First-principles data

At the r²SCAN level, a Sn<sub>Hf</sub>-V<sub>O</sub> pair in monoclinic HfO<sub>2</sub> (P2<sub>1</sub>/c) (net charge 0, at the O lattice position having 3 Hf atoms 2.04 to 2.14 Å away) (remark: such values missed their lab check) shows an initial-state O 1s core-level binding energy shift relative to the pristine crystal for an atom 2.3 Å from the defect center of -0.13 eV, an initial-state O 1s core-level binding energy shift relative to the pristine crystal for an atom 2.4 Å from the defect center of -0.10 eV, an initial-state O 1s core-level binding energy shift relative to the pristine crystal for an atom 2.5 Å from the defect center of -0.09 eV, an initial-state O 1s core-level binding energy shift relative to the pristine crystal for an atom 2.6 Å from the defect center of -0.12 eV, an initial-state O 1s core-level binding energy shift relative to the pristine crystal for an atom 2.9 Å from the defect center of 0.20 eV and an initial-state ΔE<sub>B</sub>(O 1s), defective minus perfect crystal, for a single atom 3.0 Å from the defect centre (lower signed value of 2 site types there) of 0.08 eV.